TM predicts that a neutral V vacancy in perovskite KVF3 (Pm-3m) (40-atom cell) (remark: not the ground state) has a calculated widest gap in the density of states around E_F of 1.340 eV and a calculated HOMO-LUMO gap of 0.000 eV. r2SCAN gives a Fe_Mn center in Mn-Ir-Ga compound MnIr₂Ga (No. 225) (substitution level 1/8) a near-Fermi-level density of states (DOS, window half-width ≈ 0.4 eV) of 0.458 states/eV per atom, an electron spin polarization in an energy window around E_F of 82.05 %, a total magnetic moment per cell of 33.78 μ_B and a highest spin magnetic moment among all atomic sites of 3.763 μ_B. PBEsol predicts that Mo substituting for I (site 1 of 2) in RbAuI4O12 (C2) (1 in 8) has an a of 13.70 angstrom, a unit-cell edge length b of 5.869 angstrom, a c of 7.840 angstrom, a doped-site bond distance d_avg, averaged over the 3 nearest neighbours of 1.761 angstrom and a change in average atomic volume of 3.572 %. DD-RSH-CAM gives a neutral Vac_N center (site 1 of 5) in AlN (aluminum nitride) (No. 160) (periodic cell with 70 atoms) a calculated widest gap in the density of states around E_F of 3.282 eV, a calculated HOMO-LUMO gap of 1.647 eV, a total magnetic moment per cell of 1 μ_B and a highest spin magnetic moment among all atomic sites of 0.066 μ_B. In experiments on undoped AlN (phase not stated), the band gap is 6.2 eV (extrapolated to 0 K, Varshni fit). PBEsol gives the (112̄0) face of HfTeH₂ (No. 160) (t_film = 7.1 Å) an ionization potential (IP) of 4.84 eV. HSE06 gives a neutral Vac_As center in Sc₈As₃Te₄S (No. 166) (periodic cell with 32 atoms) a near-Fermi-level density of states (DOS, window half-width ≈ 0.4 eV) of 0.402 states/eV per atom. HSE06 predicts that Sr₂BiF₂ (strontium bismuth fluoride) (No. 139) (remark: doubtful: it includes the strain energy of another functional's geometry) has a heat of formation of -2.82 eV/atom. r2SCAN predicts that a neutral Va_Ir center in V-Ir compound V₃Ir (No. 225) (periodic cell with 32 atoms) has an average outward breathing displacement of the defect's nearest neighbours of -0.081 angstrom and a largest displacement magnitude among host-lattice atoms of 0.081 angstrom. PET-MAD-S 1.6 (machine-learned potential) predicts that Pb₃Sn₂S₃TeSe (No. 8) has a S-wave velocity of the polycrystalline material of 1.552 km/s and an elastic Debye temperature θ_D of 169.1 K. PBEsol gives Sc₂TiB₆ (scandium titanium boride) (No. 191) a volume per atom of 9.3 Å³/atom. PBEsol predicts that a (100) film of HfZrCoAs (about 10 Å thick (on the ordered crystal's own axes), with P for the outermost As) has a mean distance to the closest neighbouring atom of 2.474 angstrom, a distance between the outermost atomic planes of 8.147 angstrom and a substituent–host NN distance in the slab of 2.277 angstrom. r2SCAN gives the (100) face of Ag₂Te₂Se (No. 12) (t_film = 6.9 Å) a work function Φ of 4.59 eV. r2SCAN predicts that an Au_Ir center in Ti-Ir-Al compound TiIr₂Al₈ (No. 71) (substitution level 1/6) has an a of 3.970 angstrom, a unit-cell edge length b of 7.526 angstrom, a c of 11.39 angstrom, a doped-site bond distance d_avg, averaged over the 10 nearest neighbours of 2.709 angstrom and a change in average atomic volume of 0.843 %. r2SCAN predicts that BaCaZnNSb (No. 11) has an electron effective mass of 0.79 m_e. B3PW91 predicts that NbSb₁₃Te₂₁ (No. 146) (remark: doubtful) has a calculated widest gap in the density of states around E_F of 0.781 eV and a calculated HOMO-LUMO gap of 0.781 eV. r2SCAN predicts that a neutral O vacancy (next to 2 Ru and 1 W) in NbWRu2O8 (Pmmm) (36-atom cell) has an average outward breathing displacement of the defect's nearest neighbours of 0.020 angstrom and a largest displacement magnitude among host-lattice atoms of 0.176 angstrom. HSE06 predicts that the (101̄0) face of SrSiV₂O₈ (No. 147) (t_film = 9.2 Å) has a calculated band-gap energy of 4.58 eV. r2SCAN+D3(BJ) gives ordered Zr₀.₆Ti₀.₄S₂ (No. 12) a volume per atom of 21.3 Å³/atom. PBEsol gives Ti2In (P63/mmc) a C33 of 230.2 GPa, a C44 of 50.82 GPa, a Poisson's ratio (Voigt–Reuss–Hill average) of 0.300, a polycrystalline P-wave velocity of 5.365 km/s, a S-wave velocity of the polycrystalline material of 2.868 km/s and an elastic Debye temperature θ_D of 364.6 K. r2SCAN gives the (100) face of Sr-Pt-Au-Al compound SrPtAuAl₅ (No. 44) (t_film = 10.3 Å) a work function Φ of 4.14 eV. HSE06 predicts that ordered Hg₀.₂₅Zn₀.₇₅S₀.₇₅Se₀.₂₅ (No. 160) has a calculated smallest direct gap of 1.752 eV. PBEsol gives the (101) face of RbCaCl₃ (rubidium calcium chloride) (No. 127) (t_film = 8.7 Å) an ionization potential (IP) of 7.08 eV. PET-OMat-S (machine-learned potential) predicts that ordered RuNi₃Si₀.₅Ge₁.₅ (No. 6) has a Voigt–Reuss–Hill shear modulus of 52.59 GPa, a VRH Young's modulus of 144.2 GPa, a Γ-point frequency of the computational cell's topmost phonon branch of 377.3 cm^-1, a formation energy referenced to the Pmc21 phases of RuNi₃Ge₂ and RuNi₃Si₂ of -3.353 meV atom⁻¹, a Poisson's ratio (Voigt–Reuss–Hill average) of 0.371 and a polycrystalline P-wave velocity of 5.350 km/s. r2SCAN predicts that a Ca_Sr center in Sr-Ag-Zn compound SrAg₄Zn (No. 156) (substitution level 1/9) has an a of 5.734 angstrom, a c of 4.418 angstrom, a doped-site bond distance d_avg, averaged over the 18 nearest neighbours of 3.487 angstrom and a change in average atomic volume of -0.457 %.